Calculated properties

r²SCAN+D3(BJ)-ATM+SOC gives the Y_La defect (3-fold site) in LaB2C (#166) (1-in-6 replacement) (remark: doubtful: it includes the strain energy of another functional's geometry) a ΔE_sub of -0.3 eV. DFT-r2SCAN predicts that Se substituting for N in MnN (Fm-3m) (1 in 16) (remark: not the ground state; doubtful: it includes the strain energy of another functional's geometry) has a ΔE_sub of 3.6 eV. MACE-MPA-0 (machine-learned potential) gives Ir substituting for Fe (8-fold site) in Fe5Si3 (P63/mcm) (1 in 20) a ΔE_sub of 0.4 eV. DFT-HSE06 predicts that N substituting for O in BaSrHfNbO6 (F-43m) (1 in 24) (remark: doubtful: it includes the strain energy of another functional's geometry) has a ΔE_sub of 2.3 eV. DFT-r2SCAN predicts that the Ag_Bi defect in Bi2Ge3O9 (#176) (1-in-4 replacement) has a ΔE_sub of 5.6 eV. DFT-HSE06 predicts that the Pt_Ir defect in La2Ir2Ni (#12) (1-in-12 replacement) (remark: doubtful: it includes the strain energy of another functional's geometry) has a ΔE_sub of -0.9 eV. r²SCAN+SOC predicts that the Cl_N defect in V3Ga2N (#213) (1-in-4 replacement) has a ΔE_sub of 3.2 eV. DFT-PBEsol gives the Hf_Ga defect in rock-salt GaN (#225) (1-in-27 replacement) a ΔE_sub of -3.0 eV.